Computed values

With DFT-PBEsol, we obtain for Sr2NbSnO6 (P4/m) an E_form of -2.61 eV atom⁻¹.

With DFT-PBEsol, we obtain for a sheet of WTe2 a lattice parameter a of 3.496 Å, an avg. NN distance rNN of 2.713 Å, an out-of-plane distance between the outermost atoms of 3.626 Å, a minimum distance from W to its nearest neighbors of 2.713 Å and a first-shell W bond distance (max.) of 2.713 Å.

Calculations on Pt2SnTe6 (P-3m1) with DFT (LDA) yield a density of states N(E) averaged over approximately EF ± 0.2 eV of 0.489 states/eV per atom.

Calculations on ordered AlP0.5Sb0.5 (R3m) (ε = -3% along [0001], all other strain components zero) with DFT-PBE yield an avg. NN distance rNN of 2.441 Å, a minimum distance from Sb to its nearest neighbors of 2.587 Å and a first-shell Sb bond distance (max.) of 2.629 Å.

Calculations on Ni2PCl (P4mm) with DFT-r2SCAN (remark: doubtful: it includes the strain energy of another functional's geometry) yield an E_form of -0.17 eV atom⁻¹.

With PBE+U, we obtain for NaCrW2O8 (P2/c) a magnetic moment per atom of 0.00 μB per atom.

With HSE06@PBE, we obtain for W2Mo2S3Se5 (P3m1) (+0.8% (0001) biaxial strain) a computed band-gap energy of 0.99 eV.

Calculations on GaAl2P3 (I-4m2) with PET-OMat-S (machine-learned potential) yield a V/N of 20.9 Å³/atom.

Measurements on CoSi (P213) find a formation enthalpy of -100 kJ/mol (298 K). With AM05, we obtain for ε-CoSi (remark: doubtful: it includes the strain energy of another functional's geometry) an E_form of -0.78 eV atom⁻¹.

With DFT-PBE, we obtain for SnHfNb2S8 (P3m1) a density of states N(E) averaged over approximately EF ± 0.4 eV of 0.331 states/eV per atom.

With DFT-PBEsol, we obtain for PdAgCu2 (P4/mmm) (+1.5% (001) biaxial strain) a lattice parameter a of 3.993 Å, a lattice constant c of 3.397 Å, a density ρ of 10.47 g/cm^3, an avg. NN distance rNN of 2.621 Å, a minimum distance from Cu to its nearest neighbors of 2.621 Å and a first-shell Cu bond distance (max.) of 2.823 Å.

With DFT-PBE, we obtain for a 2D form of MoTe2 (uniaxial strain of +2% in the sheet plane, transverse to the shortest primitive vector) (remark: doubtful) a density of states N(E) averaged over approximately EF ± 0.2 eV of 0.245 states/eV per atom.